Calculated properties

Within DFT-HSE06, GaSiAsS [P3m1] is found to have an electronic permittivity of 7.36, a refractive index of 2.71, a birefringence of 0.525, a reflectance below the gap of 0.213 and an electronic polarisability of 14.6 Å³ per formula unit.